Al on C's site in LiB13C2 (Imma) was studied in hybrid DFT (HSE06), where its (0/+) defect level above the top of the valence band equals 1.11 eV, its (0/+) defect level below the bottom of the conduction band equals 2.28 eV, its (−/0) defect level above the top of the valence band equals 2.05 eV and its (−/0) defect level below the bottom of the conduction band equals 1.35 eV.
Within r2SCAN+rVV10 with HSE06 band edges, Si on Ga's site in luzonite-type In3GaAs4 (P-43m) is found to have a (0/+) defect level above the top of the valence band of 0.58 eV and a (0/+) defect level below the bottom of the conduction band of 0.00 eV.
A Se interstitial in ordered Mg0.5Zn0.5Se (P3m1, No. 156) was studied in r2SCAN+rVV10 with HSE06 band edges, where its (+/2+) defect level above the top of the valence band equals 0.23 eV, its (+/2+) defect level below the bottom of the conduction band equals 2.54 eV, its (0/+) defect level above the top of the valence band equals 0.56 eV, its (0/+) defect level below the bottom of the conduction band equals 2.22 eV, its (2−/0) defect level above the top of the valence band equals 2.60 eV and its (2−/0) defect level below the bottom of the conduction band equals 0.18 eV.
An Au interstitial in AuK2P (Cmcm, No. 63) was studied in r2SCAN+rVV10 with HSE06 band edges (remark: further charges may be stable), where its (−/+) defect level above the top of the valence band equals 1.38 eV and its (−/+) defect level below the bottom of the conduction band equals 0.11 eV.
W on Hf's site next to interstitial H in HfZrO4 (Pc) (an ordered alloy) was studied in PBE0 (remark: some electrons of W_Hf–H_i(-3) may be the host's own), where its (3−/2−) defect level above the top of the valence band equals 5.32 eV.
A Br-on-S substitution in cobalt sulfarsenide (Pmn2_1, No. 31) was studied in r2SCAN with HSE06 band edges (remark: further charges may be stable), where its (0/+) defect level above the top of the valence band equals 0.80 eV and its (0/+) defect level below the bottom of the conduction band equals 0.02 eV.
Within hybrid DFT (HSE06), an As vacancy in AgAl3As2Se2 (P-4m2, No. 115) (remark: further charges may be stable) is found to have a (−/+) defect level above the top of the valence band of 1.10 eV, a (−/+) defect level below the bottom of the conduction band of 0.96 eV, a (3−/−) defect level above the top of the valence band of 2.02 eV and a (3−/−) defect level below the bottom of the conduction band of 0.04 eV.
Within r2SCAN+rVV10 with HSE06 band edges, a H interstitial defect in ordered Mg0.2Cd0.8S (I-4, No. 82) is found to have a (−/+) defect level above the top of the valence band of 2.07 eV and a (−/+) defect level below the bottom of the conduction band of 0.51 eV.
Within hybrid DFT (HSE06), a F-on-Se substitution in AlCuSe4Zn2 (I-42m, No. 121) is found to have a (−/+) defect level above the top of the valence band of 1.73 eV and a (−/+) defect level below the bottom of the conduction band of 0.51 eV.
A Br-on-Se substitution in SbSe2 (C2/m, No. 12) (site 4i at 0.35 0 0.4) was studied in hybrid DFT (HSE06) (remark: further charges may be stable), where its (−/+) defect level above the top of the valence band equals 1.16 eV and its (−/+) defect level below the bottom of the conduction band equals 0.05 eV.
Within r2SCAN with HSE06 band edges, a C-on-P substitution in Cd2GeP4Sn (I-4, No. 82) is found to have a (−/0) defect level above the top of the valence band of 0.03 eV and a (−/0) defect level below the bottom of the conduction band of 1.37 eV.
Within hybrid DFT (HSE06), an Al-on-Y antisite in YAG (YAG) (Ia-3d, No. 230) is found to have a (+/2+) defect level above the top of the valence band of 0.34 eV, a (+/2+) defect level below the bottom of the conduction band of 5.91 eV, a (0/+) defect level above the top of the valence band of 0.86 eV and a (0/+) defect level below the bottom of the conduction band of 5.39 eV.
Within hybrid DFT (HSE06), a Hf vacancy in orthorhombic-I hafnia is found to have a (0/3+) defect level above the top of the valence band of 1.11 eV, a (0/3+) defect level below the bottom of the conduction band of 4.86 eV, a (−/0) defect level above the top of the valence band of 1.58 eV and a (−/0) defect level below the bottom of the conduction band of 4.39 eV.
An As-on-Si substitution in BeP2Si (I-42d, No. 122) was studied in hybrid DFT (HSE06), where its (0/+) defect level above the top of the valence band equals 1.58 eV and its (0/+) defect level below the bottom of the conduction band equals 0.29 eV.
Within r2SCAN with HSE06 band edges, a Be-on-Ge antisite in As4BeGe2Zn (I-42m, No. 121) (remark: further charges may be stable) is found to have a (−/0) defect level above the top of the valence band of 0.02 eV, a (−/0) defect level below the bottom of the conduction band of 0.44 eV, a (2−/−) defect level above the top of the valence band of 0.10 eV and a (2−/−) defect level below the bottom of the conduction band of 0.36 eV.
Within r2SCAN with HSE06 band edges, Si on B's site in Ba2Mg(BO3)2 (R-3m) is found to have a (0/+) defect level above the top of the valence band of 3.33 eV, a (0/+) defect level below the bottom of the conduction band of 3.28 eV, a (−/0) defect level above the top of the valence band of 3.48 eV and a (−/0) defect level below the bottom of the conduction band of 3.12 eV.